When a 2D form of HfTeSe is calculated with PBEsol (remark: doubtful: it includes the strain energy of another functional's geometry), the mixing enthalpy ΔH_mix with respect to HfSe2 and HfTe2 in the same 2D structure is 7.636 meV/atom.